First-principles data

formula & case & functional & remark & result \\
\hline
a free-standing (100) film of 2 cation layers cut from cubic (Fm-3m) HfO2 & bare, held to its symmetry & r²SCAN on r²SCAN+rVV10 geometries & not checked against measurements; keeps its phase only while its symmetry is held & surface energy (mean of both faces) 3.06 J/m²; energy relative to the bulk monoclinic (P21/c) phase 2661.0 meV per cation; magnitude of the difference between its faces' vacuum levels 0.00 eV \\
free-standing ZrO2 slab (parent phase: polar orthorhombic Pca21, orientation: (110), cation layers: 8) & ε_biaxial = +1.5%, bare slab, polar axis ∥ [001] & HSE06 on r²SCAN+rVV10 geometries & not checked against measurements & surface energy (mean of both faces, relative to the equally strained crystal) 1.46 J/m²; energy relative to the bulk monoclinic (P21/c) phase without strain 520.0 meV per cation; energy of the equally strained crystal that it was cut from relative to the bulk monoclinic (P21/c) phase without strain 83.5 meV per cation; magnitude of the difference between its faces' vacuum levels 0.01 eV \\
m-Hf0.5Zr0.5O2 (001) slab in vacuum (P21/c, 4 cation layers) & alternating Hf/Zr atomic layers, clean surfaces & PBEsol on r²SCAN+rVV10 geometries & not checked against measurements & surface energy (mean of both faces) 1.60 J/m²; energy relative to the bulk monoclinic (P21/c) phase 662.7 meV per cation; energy of the crystal that it was cut from relative to the bulk monoclinic (P21/c) phase 0.1 meV per cation; magnitude of the difference between its faces' vacuum levels 0.05 eV \\